First-principles data

With DFT-HSE06, we obtain for a vacancy of O next to interstitial H in monoclinic HfO2 [P21/c] a net spin moment at charge +3 of 0 μB, a net spin moment at charge -1 of 0 μB and a net spin moment at charge -2 of 1 μB.
Calculations on aluminum-site carbon paired with oxygen-site chlorine in sapphire (Al2O3) with DFT-HSE06 (remark: C_Al–Cl_O(-4) can rearrange into a lower defect; C_Al–Cl_O(-4) has rearranged away from the named sites; C_Al–Cl_O(-4) may not be converged; C_Al–Cl_O can rearrange into a lower defect) yield a net spin moment at charge -4 of 0 μB.